crystal	space group	system	functional	result
CrMo<sub>4</sub>V<sub>4</sub>	I4/mmm, #139	-	PBEsol	theoretical band gap 0.00 eV
PdNi4S8	F-43m	(001) surface, 9.4 Å film	WC	density of states within about 0.2 eV of the Fermi level 0.550 states/eV per atom